Relaxed structures from a DFT study of As on Ga's site near the interface of Al2O3 on As-terminated GaAs(001)

They can include metastable forms and reference structures, such as a clean host or a free molecule. Learned potentials proposed many of the starting structures, and made any amorphous part.

A periodic cell (Al112As113Ga95H8O156), relaxed in HSE06:
484
Lattice="11.3358 11.3358 0 -11.3358 11.3358 0 -0.0883 -0.3394 31.3893" pbc="T T T"
As -1.714 3.467 0.033
As -1.682 14.819 0.013
As 1.045 6.506 0.22
As -7.725 14.854 0.24
As -3.799 7.327 0.309
As 3.625 14.873 0.263
As 1.13 17.866 0.254
As -3.772 18.69 0.275
As -10.467 11.749 0.378
As 0.866 11.75 0.379
H -0.052 5.478 0.461
H 0.06 16.811 0.497
As -1.008 21.37 0.549
As -1.019 10.042 0.552
As -6.479 10.153 0.737
As 4.872 10.191 0.721
As -4.782 11.931 0.912
As 6.579 11.957 0.898
Ga -2.71 16.658 1.341
Ga -2.763 5.289 1.392
Ga -0.177 2.534 1.628
Ga 2.65 5.274 1.626
Ga -0.165 13.878 1.623
Ga -5.972 14.028 1.731
Ga 5.382 14.031 1.745
Ga 2.714 16.625 1.693
Ga 0.031 8.078 1.787
Ga 5.906 8.21 1.825
Ga 0.051 19.416 1.796
Ga -5.44 8.181 1.879
Ga -8.578 11.031 1.879
Ga 2.758 11.025 1.875
Ga -2.767 10.959 2.077
Ga 8.574 10.953 2.069
As 4.152 6.834 2.873
As -4.208 15.293 2.905
As 7.07 15.321 3.002
As -1.493 6.688 3.112
As -1.481 18.025 3.11
As 4.237 18.085 3.055
As 1.323 3.864 3.151
As 1.433 9.493 3.237
As 1.33 15.2 3.153
As 1.445 20.832 3.247
As -7.21 12.518 3.28
As -1.405 12.519 3.293
As 4.128 12.511 3.273
As 9.935 12.503 3.295
As -4.191 9.546 3.45
As 7.142 9.539 3.438
As -5.72 16.69 4.485
Ga 5.65 16.672 4.509
Ga -0.066 5.303 4.564
Ga 2.871 8.076 4.595
Ga -0.004 10.981 4.623
Ga -2.935 13.927 4.583
Ga 8.405 13.915 4.58
Ga -0.058 16.639 4.566
Ga 2.87 19.419 4.626
Ga -0.001 22.311 4.637
Ga -2.782 8.05 4.718
Ga -5.732 11.046 4.66
Ga 5.606 11.044 4.653
Ga -8.641 13.869 4.696
Ga 2.715 13.882 4.688
Ga -2.767 19.397 4.708
As -1.484 3.932 6.034
As 1.406 6.684 5.999
As -7.12 9.571 6.045
As 4.221 9.555 6.029
As -4.291 12.464 6.034
As 7.048 12.458 6.031
As -1.477 15.269 6.036
As 4.226 15.291 6.005
As 1.396 18.028 6.009
As -4.304 6.691 6.052
As -1.397 9.554 6.059
As -9.976 12.387 6.092
As 1.375 12.391 6.08
As -7.177 15.215 6.106
As -4.231 18.061 6.116
As -1.396 20.894 6.064
Ga 0.023 8.128 7.446
Ga -2.857 10.998 7.436
Ga 8.475 10.998 7.439
Ga 5.621 13.863 7.444
Ga -0.079 2.485 7.464
Ga -2.882 5.31 7.491
Ga 2.776 5.318 7.507
Ga -5.691 8.162 7.459
Ga 5.644 8.168 7.471
Ga -8.532 10.979 7.493
Ga 2.81 10.971 7.479
Ga -5.716 13.829 7.487
Ga -0.066 13.816 7.458
Ga -2.847 16.633 7.528
Ga 2.81 16.659 7.471
Ga 0.017 19.466 7.456
As 1.35 3.886 8.897
As -1.436 6.744 8.862
As 4.217 6.754 8.888
As 1.398 9.542 8.888
As -4.271 9.58 8.87
As 7.064 9.586 8.878
As -7.107 12.4 8.9
As -1.462 12.402 8.892
As 4.234 12.42 8.866
As 9.867 12.402 8.897
As -4.297 15.231 8.91
As 1.378 15.226 8.871
As 7.037 15.235 8.9
As -1.418 18.081 8.888
As 4.219 18.094 8.886
As 1.394 20.879 8.896
Ga -0.063 5.311 10.308
Ga -2.852 8.152 10.29
Ga 2.806 8.153 10.333
Ga -5.672 11.004 10.314
Ga -0.041 10.95 10.291
Ga 5.663 11.026 10.301
Ga -8.538 13.818 10.31
Ga -2.88 13.814 10.325
Ga 2.805 13.817 10.299
Ga 8.449 13.819 10.323
Ga -0.031 16.643 10.306
Ga -5.695 16.683 10.308
Ga 5.641 16.684 10.304
Ga -2.853 19.488 10.298
Ga 2.806 19.486 10.335
Ga -0.045 22.288 10.296
As -1.514 3.943 11.734
As -4.251 6.734 11.734
As 1.378 6.704 11.724
As -7.104 9.598 11.712
As -1.473 9.559 11.738
As 4.232 9.611 11.7
As -9.955 12.365 11.69
As 1.386 12.366 11.682
As -7.112 15.27 11.709
As -1.498 15.277 11.725
As 4.225 15.27 11.706
As 1.388 18.038 11.734
As -4.252 18.07 11.736
As -1.474 20.896 11.743
As -4.255 12.395 11.768
As 7.077 12.402 11.77
Ga -0.095 2.445 13.028
Ga -0.089 13.779 13.026
Ga -0.084 8.083 13.12
Ga -5.651 8.21 13.091
Ga 5.683 8.219 13.083
Ga -5.655 13.897 13.118
Ga 5.68 13.902 13.122
Ga -0.083 19.417 13.121
Ga 2.797 5.307 13.169
Ga -8.509 11.005 13.154
Ga -2.847 10.973 13.23
Ga 2.827 11.007 13.151
Ga 8.486 10.976 13.231
Ga 2.805 16.639 13.176
Ga -2.902 5.325 13.264
Ga -2.894 16.659 13.256
As 1.356 3.766 14.445
As 1.358 15.1 14.447
As 4.29 6.807 14.498
As 1.37 9.497 14.467
As -7.089 12.523 14.501
As 4.246 12.525 14.503
As 4.293 18.137 14.509
As 1.371 20.83 14.47
As -4.305 9.539 14.633
As 7.029 9.54 14.632
As -1.388 12.421 14.561
As 9.945 12.422 14.564
As -1.439 6.728 14.679
As -4.303 15.217 14.699
As 7.029 15.219 14.708
As -1.438 18.061 14.678
Ga -0.117 5.033 15.914
Ga 2.824 8.171 15.906
Ga 0.102 10.964 15.927
Ga -5.684 11.13 15.922
Ga 5.651 11.131 15.922
Ga -0.116 16.367 15.913
Ga 2.824 19.505 15.91
Ga 0.102 22.3 15.927
Ga -8.549 13.83 16.008
Ga 2.787 13.829 16.012
Ga -5.851 16.648 16.03
Ga 5.484 16.645 16.043
Ga -2.803 8.224 16.141
Ga -2.804 13.76 16.109
Ga 8.531 13.761 16.113
Ga -2.804 19.559 16.138
As 1.926 6.063 16.998
As 1.924 17.397 17.003
As -7.657 10.199 17.157
As -1.798 10.177 17.157
As 3.678 10.198 17.156
As 9.537 10.175 17.155
As 3.68 4.363 17.441
As -9.473 11.927 17.413
As 1.862 11.925 17.414
As 3.676 15.696 17.449
As -1.205 3.586 17.523
As -4.281 6.676 17.52
As -1.206 14.92 17.521
As -4.283 18.011 17.516
As 7.03 12.35 17.571
As -4.305 12.35 17.57
H -5.399 13.433 17.76
H 5.936 13.431 17.764
H 1.466 6.337 18.412
H 1.457 17.668 18.415
Al -2.631 5.206 18.597
Al -2.632 16.54 18.594
Al -1.306 9.839 19.42
Al -1.305 21.174 19.417
Al -7.106 10.253 19.502
Al 4.229 10.252 19.501
O -1.598 6.111 19.703
Al -4.945 7.386 19.733
Al 6.389 7.385 19.729
O -1.599 17.446 19.699
O -0.444 8.331 19.957
O -6.281 8.719 20.009
O 5.054 8.718 20.008
O -0.442 19.666 19.955
O -2.934 10.128 20.128
O 8.403 10.127 20.125
O -6.038 11.614 20.096
O 5.296 11.613 20.094
O -3.148 4.336 20.159
O 2.225 7.478 20.247
O -8.77 10.297 20.183
O 2.565 10.296 20.183
O -3.149 15.671 20.157
O 2.227 18.815 20.246
Al -4.068 11.462 20.277
Al 7.269 11.462 20.272
O -8.611 13.318 20.272
O 2.724 13.318 20.27
Al 1.181 9.067 20.402
O 0.057 10.648 20.423
Al -9.858 11.898 20.414
Al 1.477 11.899 20.413
O -5.858 14.575 20.427
O 5.477 14.574 20.424
Al 1.182 20.402 20.401
O 0.058 21.983 20.421
O 5.121 6.25 20.46
O -6.214 6.25 20.461
O 0.259 1.955 20.611
O 0.358 4.626 20.631
O -3.078 12.934 20.564
O 8.259 12.934 20.562
Al -6.896 13.122 20.58
Al 4.439 13.121 20.576
O 0.258 13.291 20.61
O 0.358 15.962 20.63
Al -7.4 7.545 20.708
Al 3.935 7.544 20.708
O 2.842 4.672 20.821
Al 1.55 5.899 20.806
O -3.595 7.744 20.799
O 7.74 7.743 20.794
Al -4.088 14.4 20.814
Al 7.248 14.399 20.812
O 2.842 16.008 20.82
Al 1.551 17.235 20.803
Al 1.531 3.258 20.949
Al -1.448 4.758 20.929
Al -1.747 7.42 20.925
Al 1.531 14.594 20.948
Al -1.449 16.093 20.926
Al -1.748 18.755 20.92
Al 4.592 4.688 21.139
Al 4.592 16.023 21.136
Al -1.351 1.658 21.287
Al -1.352 12.995 21.288
Al -3.464 9.242 21.856
Al 7.872 9.242 21.852
O -1.642 3.266 22.066
O -1.732 8.903 22.148
O -4.131 10.922 22.115
O 7.204 10.921 22.11
O -1.643 14.603 22.066
O -1.733 20.237 22.144
O -1.595 6.054 22.18
O 1.056 9.045 22.175
O -1.595 17.39 22.175
O 1.056 20.38 22.173
O -9.561 11.952 22.285
O 1.774 11.952 22.284
O -6.936 13.031 22.349
O 4.4 13.03 22.346
O -7.568 7.72 22.442
O 3.767 7.718 22.441
Al -0.405 10.123 22.383
Al -0.406 21.456 22.38
O 1.329 6.363 22.52
O -1.19 11.74 22.501
O 10.145 11.738 22.499
O 1.331 17.698 22.518
O -4.325 14.24 22.59
O 7.01 14.239 22.587
O 1.475 3.438 22.894
O 1.477 14.773 22.892
O -6.484 15.854 22.854
O 4.851 15.852 22.852
Al 2.075 7.91 23.017
O -7.2 10.239 22.962
O 4.136 10.238 22.958
Al -7.931 11.725 23.024
Al 3.405 11.723 23.019
Al 2.075 19.246 23.016
O -4.654 8.529 23.168
O 6.682 8.528 23.164
Al -6.394 8.811 23.27
Al 4.942 8.81 23.268
Al -2.769 3.06 23.411
Al -5.886 13.945 23.44
Al 5.449 13.944 23.436
Al -2.767 14.397 23.413
Al 1.344 1.792 23.569
Al 1.344 13.127 23.569
Al 1.308 5.052 23.709
Al -3.817 11.564 23.742
Al 7.517 11.563 23.738
Al 1.312 16.387 23.705
Al -1.799 5.931 23.904
Al -1.797 17.266 23.899
O -0.131 10.329 24.187
O -2.694 12.885 24.228
O 8.64 12.884 24.225
O -0.134 21.661 24.185
O -2.849 4.508 24.359
O -5.316 12.273 24.361
O 6.019 12.271 24.357
O -2.846 15.844 24.361
O -2.581 7.391 24.458
Al -1.286 11.745 24.531
Al 10.048 11.743 24.524
O -8.596 12.467 24.495
O 2.743 12.466 24.492
O -2.578 18.726 24.454
O -0.033 1.793 24.61
Al 4.606 5.052 24.586
O 2.764 5.595 24.585
O -2.676 10.419 24.558
O 8.659 10.418 24.552
O -0.028 13.131 24.615
Al 4.606 16.386 24.584
O -0.235 16.696 24.649
O 2.766 16.931 24.583
O -0.237 5.361 24.656
O 2.062 8.479 24.671
O 2.062 19.815 24.67
Al -4.591 7.668 24.815
Al 6.746 7.669 24.812
O -6.403 8.245 24.939
O 4.934 8.244 24.937
O -6.37 14.656 24.947
O 4.97 14.655 24.945
O -5.051 5.936 25.012
O -5.048 17.273 25.013
Al -2.215 8.892 25.331
Al -2.212 20.227 25.325
Al 0.783 9.519 25.393
Al 0.782 20.854 25.392
Al -3.841 4.891 25.824
Al -7.849 9.007 25.799
Al 3.488 9.006 25.799
Al -3.837 16.231 25.828
O -7.085 10.599 25.948
O 4.253 10.598 25.947
Al -5.724 11.704 25.992
Al 5.615 11.703 25.989
Al -8.477 11.879 26.18
Al 2.862 11.878 26.176
O -3.756 8.52 26.26
O 7.583 8.523 26.252
O -0.604 8.752 26.284
O -0.603 20.086 26.283
Al -0.017 1.977 26.388
Al 2.739 6.031 26.369
O -9.418 10.342 26.385
O 1.92 10.343 26.385
Al -0.009 13.313 26.395
Al 2.742 17.368 26.369
O 4.156 5.04 26.475
Al -0.511 5.115 26.495
O 10.307 11.847 26.503
O -1.027 11.85 26.504
O 4.154 16.37 26.474
Al -0.508 16.452 26.483
O -2.35 5.608 26.594
O -2.341 16.946 26.595
Al -6.597 14.724 26.72
Al 4.741 14.721 26.718
O 1.707 1.863 26.816
O -6.875 12.853 26.829
O 4.465 12.853 26.827
O 1.719 13.201 26.813
O -4.353 11.395 26.926
O 6.99 11.397 26.92
O 1.147 16.948 26.947
O -0.714 3.457 26.967
O 1.147 5.607 26.954
O 3.173 7.681 26.956
O -0.706 14.798 26.968
O -4.777 15.176 26.956
O 6.559 15.174 26.956
O 3.175 19.018 26.956
Al -3.615 8.405 27.985
Al 7.725 8.403 27.976
Al -0.216 8.689 28.1
Al -0.213 20.021 28.099
Al 10.334 11.645 28.271
Al -1 11.651 28.271
Al -2.506 5.648 28.369
O -7.558 14.495 28.406
O 3.772 14.488 28.412
Al -2.499 16.986 28.372
O -3.905 6.741 28.488
O -3.908 18.073 28.469
Al 1.719 2.352 28.559
O -0.784 5.511 28.622
O -1.923 8.61 28.614
Al -4.394 11.473 28.638
Al 6.948 11.463 28.632
Al 1.744 13.695 28.553
O -0.776 16.847 28.634
O -1.921 19.935 28.611
O -0.127 1.764 28.725
O 1.044 7.622 28.665
Al 2.961 7.712 28.747
O 0.199 10.342 28.662
Al -6.885 12.738 28.733
Al 4.457 12.732 28.729
O -0.112 13.103 28.712
Al -4.524 14.914 28.727
Al 6.813 14.909 28.727
O 1.048 18.956 28.668
Al 2.966 19.048 28.748
O 0.201 21.674 28.661
O -2.856 4.024 28.876
Al 1.051 5.74 28.886
O -2.859 15.366 28.877
Al 1.059 17.076 28.876
Al -0.785 3.532 29.049
O -6.192 11.102 28.998
O 5.149 11.096 28.982
O -5.096 13.27 28.98
O 6.241 13.266 28.978
Al -0.765 14.872 29.039
O 1.068 3.893 29.129
O 2.912 5.904 29.069
O 8.808 11.342 29.105
O -2.529 11.354 29.105
O -8.668 12.23 29.059
O 2.675 12.228 29.063
O 1.084 15.233 29.122
O 2.919 17.238 29.057
O -4.22 9.539 29.212
O 7.117 9.534 29.203
O -6.492 7.797 29.285
O 4.841 7.798 29.281
O -8.392 9.431 29.369
O 2.94 9.432 29.368
O -5.669 16.206 29.396
O 5.668 16.201 29.391
Al 3.909 4.495 29.614
Al -9.58 10.751 29.551
Al 1.755 10.753 29.55
Al 3.91 15.829 29.618
Al -5.226 6.577 29.734
Al 6.112 6.582 29.72
Al -6.58 9.551 29.734
Al 4.752 9.552 29.727
Al -2.535 9.735 29.949
Al 8.8 9.72 29.951
H -4.478 11.755 30.848
H 6.882 11.808 30.838
